DFT-HSE06 gives LiPbIrH6 (space group F-43m) a formation energy of -0.20 eV per atom.

DFT-HSE06 predicts that RbTaF$_{6}$ (rubidium hexafluorotantalate) (space group Fm$\bar{3}$m) has a lowest Γ-point phonon frequency excluding acoustic modes (imaginary reported as negative) of 21.31 cm⁻¹.

PET-OMat-S (machine-learned potential) predicts that Zn$_{2}$SrCs$_{2}$Se$_{3}$S (space group Cm) has a volume of 31.7 Å³/atom.

DFT-PBEsol gives Zn$_{3}$Mg$_{2}$S$_{5}$ (space group I$\bar{4}$m2) (remark: without LO-TO splitting) a maximum zone-center phonon frequency (no LO-TO splitting) of 420 cm⁻¹.

DFT-PBEsol gives Al$_{4}$GaBN$_{6}$ (space group Cm) (remark: without LO-TO splitting) a maximum zone-center phonon frequency (no LO-TO splitting) of 957 cm⁻¹.

DFT-PBEsol gives Al2BP3 (space group I-4m2) a formation energy of -0.31 eV per atom.

MACE-MPA-0 (machine-learned potential) predicts that L12 Ir$_{3}$Ti (space group Pm$\bar{3}$m) ((111)-plane biaxial strain: +2%) has an energy difference ΔE with respect to the unstrained lattice of 22.09 meV per atom and an average in-plane stress (tensile positive) of 11.52 GPa.

B1WC predicts that Zn$_{2}$Pb$_{2}$Se$_{3}$Te (space group Pm) has a computed min. direct gap of 1.752 eV.

AM05 predicts that SnHgAg$_{2}$S$_{3}$Se (space group Cm) (+2% uniaxial deformation along [010]) has a volume of 25.2 Å³/atom.

DFT-HSE06 gives CaHfO$_{3}$ (calcium hafnate) (space group R3c) a computed min. direct gap of 6.438 eV.

OFR2 gives NbVSi (space group P4/nmm) a mean density of states in a window of roughly ±0.2 eV centred on E$_{F}$ of 0.525 states/eV per atom.

DFT-PBEsol predicts that InAl4P5 (space group R3m) has a hole conductivity effective mass (directional harmonic mean) of 0.361 m_0, a Hill shear modulus of 42.30 GPa, a VRH Young's modulus of 108.3 GPa, an elastic stiffness constant C$_{11}$ of 146.6 GPa and an elastic stiffness constant C$_{12}$ of 53.95 GPa.

DFT-PBEsol gives BiAuF$_{4}$ (space group I4$_{1}$/amd) a volume of 15.3 Å³/atom.

mBEEF predicts that IrSrCsH$_{6}$ (space group F$\bar{4}$3m) has a volume of 15.7 Å³/atom.

r²SCAN+D3(BJ) predicts that Ca$_{4}$H$_{6}$BrCl (space group C2/m) (+1.5% (010) biaxial strain, out-of-plane dimension fixed) has a static ε$_{r}$ of 13.6.

DFT (LDA) predicts that GaNbO$_{4}$ (gallium niobate) (space group I$\bar{4}$) (+1% uniaxial deformation along [110]) has a computed min. direct gap of 4.929 eV.

SevenNet-l3i5 (machine-learned potential) predicts that Pd$_{4}$Mo (space group I4/m) has a volume of 15.2 Å³/atom.

DFT-PBEsol predicts that Ga$_{2}$In$_{4}$P$_{3}$As$_{3}$ (space group Pmm2) has a volume of 24.9 Å³/atom.

HSE06+D3(BJ) gives Pt$_{3}$MgO$_{8}$ (space group R$\bar{3}$m) an elastic stiffness constant C$_{44}$ of 14.42 GPa and a ν$_{VRH}$ of 0.266.

DFT-PBEsol predicts that Sc3SeS (space group P2/m) has an elastic Debye temperature θ$_{D}$ of 403.5 K.

N12 predicts that Sn$_{4}$STe$_{3}$ (space group R$\bar{3}$m) (+2% uniaxial deformation along [11$\bar{2}$0]) (remark: without LO-TO splitting) has a maximum zone-center phonon frequency (no LO-TO splitting) of 176 cm⁻¹.

r²SCAN+rVV10 gives Pt$_{2}$WS$_{2}$Se$_{4}$ (space group P3m1) a formation energy of -0.41 eV per atom.

DFT-r2SCAN predicts that InCu$_{4}$Mg (space group F$\bar{4}$3m) (remark: without LO-TO splitting) has a maximum zone-center phonon frequency (no LO-TO splitting) of 309 cm⁻¹.

EV93 predicts that Zn$_{2}$Be$_{2}$STe$_{3}$ (space group Pmm2) has a computed min. direct gap of 1.996 eV.